Calculated properties

B₂LaRuZn (I4̄m2) by HSE12s -> density of electronic states g(E) within roughly 0.2 eV on either side of the Fermi level 0.558 states/eV per atom, Hill-averaged shear modulus GH 65.69 GPa, polycrystalline Young's modulus (Hill) 164.5 GPa, c11 206.6 GPa, c12 55.76 GPa, c13 75.04 GPa
Ta4CuGa (I422) by PBEsol -> density of electronic states g(E) within roughly 0.2 eV on either side of the Fermi level 0.660 states/eV per atom, Hill-averaged shear modulus GH 111.1 GPa, polycrystalline Young's modulus (Hill) 283.5 GPa, c11 324.1 GPa, c12 164.1 GPa, c13 139.8 GPa
Zr4NiCu (P4/mmm) by M06-SX -> density of electronic states g(E) within roughly 0.2 eV on either side of the Fermi level 0.392 states/eV per atom
RuAg3 (P-6m2), on the lattice of RuRh3 by BEEF-vdW -> density of electronic states g(E) within roughly 0.2 eV on either side of the Fermi level 0.668 states/eV per atom, average electron speed at the Fermi level 4.807 10⁵ m/s, spin polarization around the Fermi energy 6.20 %
ScAgCuCd (F-43m), on the lattice of ScAgCuIn by vdW-DF-cx -> density of electronic states g(E) within roughly 0.2 eV on either side of the Fermi level 0.643 states/eV per atom, average electron speed at the Fermi level 5.012 10⁵ m/s
FeMgPt₂ (P4/mmm) by revTPSS -> density of electronic states g(E) within roughly 0.2 eV on either side of the Fermi level 0.485 states/eV per atom, average electron speed at the Fermi level 5.395 10⁵ m/s, spin polarization around the Fermi energy -44.86 %, largest on-site spin moment 3.074 μ_B
AsLaRh (I4₁md), -0.75% equibiaxial strain in (001) by PBEsol -> density of electronic states g(E) within roughly 0.2 eV on either side of the Fermi level 0.549 states/eV per atom, strain energy Es 0.811 meV per atom, mean biaxial stress (tension positive) -0.819 GPa
HfMoS₃Te (P3m1), pressurized to 0.5 GPa by rVV10 -> density of electronic states g(E) within roughly 0.2 eV on either side of the Fermi level 0.657 states/eV per atom